Computed values

formula; space group; functional; mass density [g/cc]; decomposition energy (negative if stable) [meV/atom]; cohesive energy [eV/atom]; D(EF) [per eV per atom]
Mn3Zn; Pmmn; r2SCAN meta-GGA; 6.61; -1; 2.86; 0.41